DFT results

LAK run on SnCoCuAg [Pmm2, no. 25], +4.5% shear strain between [010] and [100] finished: DOS near EF (about ±0.2 eV) = 0.346 states/eV per atom
WC run on Ni2Co4FeMn [P3m1, no. 156], -1% biaxial strain in the (0001) plane finished: DOS near EF (about ±0.2 eV) = 1.133 states/eV per atom, degree of spin polarisation around EF = -27.90 %, maximum atom-resolved spin moment = 2.308 μB
rVV10 run on WP [P-6m2, no. 187], -2% uniaxial strain along [11-20] finished: DOS near EF (about ±0.2 eV) = 0.402 states/eV per atom, mean Fermi speed = 6.517 10⁵ m/s, strain energy = 5.297 meV/atom, longitudinal stress in uniaxial tension (+) or compression (−) = -5.717 GPa
DFT-PBEsol run on Hg3PbSeTe3 [P4/mmm, no. 123] finished: DOS near EF (about ±0.2 eV) = 0.473 states/eV per atom
DFT-r2SCAN run on W2Ni [I4/mmm] finished: DOS near EF (about ±0.2 eV) = 1.265 states/eV per atom, mean Fermi speed = 2.149 10⁵ m/s
DFT-PBE run on NbTi4N5 [R-3m, no. 166] finished: DOS near EF (about ±0.2 eV) = 0.434 states/eV per atom
DFT-PBE run on Ga5PAs2Sb2 [R3m, no. 160], at 6 GPa (remark: doubtful) finished: DOS near EF (about ±0.2 eV) = 0.023 states/eV per atom
DFT-PBEsol run on layered perovskite Sr2RuO4 [I4/mmm], -0.75% biaxial strain in the (001) plane finished: DOS near EF (about ±0.2 eV) = 0.453 states/eV per atom, strain energy = 1.868 meV/atom, average in-plane normal stress (+ tensile, − compressive) = -2.888 GPa
WC run on ZrSnSe4, sheet finished: DOS near EF (about ±0.2 eV) = 0.201 states/eV per atom
DFT-PBE run on ZrHfSe3Te, atomically thin sheet (remark: doubtful) finished: DOS near EF (about ±0.2 eV) = 0.123 states/eV per atom
DFT-PBEsol run on TiZrHfN3 [Imm2, no. 44] finished: DOS near EF (about ±0.2 eV) = 0.386 states/eV per atom
DFT-r2SCAN run on Ru2NbTi [Pmma, no. 51] finished: DOS near EF (about ±0.2 eV) = 0.600 states/eV per atom
LAK run on Pd2SrAsSb [I4mm, no. 107] finished: DOS near EF (about ±0.2 eV) = 0.373 states/eV per atom
DFT-PBEsol run on D019 SnTi3 [P6_3/mmc, no. 194], +1.5% shear strain between [11-20] and [0001] finished: DOS near EF (about ±0.2 eV) = 1.029 states/eV per atom, strain energy = 0.269 meV/atom, shear stress σs = 0.335 GPa
DFT-PBEsol run on cubic ReO3, +2% uniaxial strain along [001] (remark: doubtful) finished: DOS near EF (about ±0.2 eV) = 0.227 states/eV per atom
DFT-PBEsol run on eta2-CuAl, started as P-1 finished: DOS near EF (about ±0.2 eV) = 0.212 states/eV per atom, energy relative to the C2/m phase = -0.85 meV/atom